First-principles data

formula	symmetry	method	remark	electron effective mass m* [m₀]
ScCuSSe	P3m1	MS1	-	0.92
PdLaSb	F4̄3m, No. 216	DFT-r2SCAN	-	0.49
AlRhBr₆	C2, No. 5	rVV10	doubtful	1.44
SnBa₄SiO₈	Pm, No. 6	DFT-PBEsol	-	0.55
BiMgSbF₁₂	P1, No. 1	vdW-DF2	-	1.45
CdNaCsTe₂	I4̄m2, No. 119	SCAN+rVV10	-	0.19
CdCa₂SO₆	R3̄, No. 148	DFT (LDA)	-	0.53
Cd2Zn2SSe3	Amm2	r2SCAN-L	-	0.12
InAg₂BSe₄	I4̄, No. 82	DFT-r2SCAN	-	0.11
K₂TeI₄	I4/mmm, No. 139	DFT (LDA)	-	0.35
AlGa₂B₂N₅	Imm2, No. 44	SCAN	-	0.44
ZrCa₆O₈	Fm3̄m, No. 225	DFT-r2SCAN	-	0.73
CdHgZn2Se4	P-42m	SOGGA	-	0.04
NbAg₃O₄	Imm2, No. 44	BLYP	-	0.55
GaScZnSe₃Te	P1, No. 1	DFT (LDA)	-	0.77
AuAlS2	P63/mmc	mBEEF	-	0.31
AgYS₂	P3m1, No. 156	DFT-r2SCAN	-	0.93
Zn₂HgCd₃Te₅Se	Cm, No. 8	DFT-r2SCAN	-	0.08
CuCsC₂	P4/mmm, No. 123	HISS+SOC	-	0.48
SnZn₂Cs₄Si	Amm2, No. 38	DFT-r2SCAN	-	0.47
Li2YScSe4	P2/m	r2SCAN+D3(BJ)-ATM	doubtful	0.53
ScAs3S6	R3m	HSE06+D3(BJ)	-	0.25
Ag₂SrTe₂	P3̄m1, No. 164	DFT (LDA)	-	0.08
aluminum orthovanadate	F4̄3m, No. 216	DFT-PBEsol	-	3.32
SnPb₆Te₇	R3̄m, No. 166	DFT (LDA)	doubtful	0.12
ScHBrI	R3m, No. 160	DFT (LDA)	-	1.16
TlAgK₂I₄	P2/m, No. 10	TASK	-	0.63
PbCaBa₂S₄	P2/m, No. 10	DFT-PBEsol	doubtful	0.47
K2CaTe2	Ibam	DFT-r2SCAN	-	0.32
MgHg2Pb2S5	Imm2	PBEsol+D3(BJ)	-	1.33
PbK₃Se₃	C2/m, No. 12	WC	-	0.30
GaNaAsH	P3m1, No. 156	DFT-PBEsol	-	0.09